Calculated properties

We ran DD-PBE0 on HSE06 geometries on a nearest-neighbor Al_Sn–Ta_Sn pair in rutile stannic oxide (P42/mnm) (charge +1, spin 1/2, about Cs symmetry, nucleus: Sn with 6 O at 2.01 to 2.21 Å, 2.21 Å from the atom with the most spin) (remark: the isotropic part lacks core polarization) and found that its Fermi contact term of the ¹¹⁹Sn hyperfine interaction is 94.1 MHz and its A_dip(¹¹⁹Sn) (A∥ = A_iso + 2A_dip) is 4.69 MHz.